Computed values

Q: What does RPBE//rev-vdW-DF2 give for the reaction Ru(C2H5)(CO)2* → Ru(C2H5)(CO)* + CO* on Ru(0001)?
A: The energy barrier for the surface reaction from the adsorbed initial state is 0.31 eV.

Task: estimate the r2SCAN+rVV10//rev-vdW-DF2 result for NHNH* → NHN* + H* on Mo(321) (remark: the same calculation in rev-vdW-DF2 missed its lab check).
Answer: energy barrier for the surface reaction from the adsorbed initial state 1.13 eV and transition-state energy relative to the gas-phase reactant -2.74 eV